compound & symmetry & functional & formation energy [eV per atom] \\
\hline
cesium potassium hafnium sulfide (Cs2K2HfS4) & C222 & DFT-PBEsol & -1.32 \\